r²SCAN run on TiSi₃C₄ [P3m1, No. 156] finished: conduction-band effective mass = 0.92 m_0
PET-OMat-S (machine-learned potential) run on TaNa₂RbSe₄ [I4̄2m, No. 121], P = 2 GPa finished: volume = 30.0 Å^3/atom
r²SCAN run on NbYGe [P4/nmm, No. 129] finished: ρ × λ parallel to the c axis = 11.65 10⁻¹⁶ Ω m²
r2SCAN+D3(BJ) run on 1T-NbTe2 [P-3m1], -1.5% uniaxial strain along [1-100] finished: density of electronic states g(E) within roughly 0.2 eV on either side of the Fermi level = 0.626 states/eV per atom, average Fermi velocity = 4.597 10⁵ m/s, E_strained − E_unstrained = 1.763 meV atom⁻¹, uniaxial stress (tension positive) = -1.452 GPa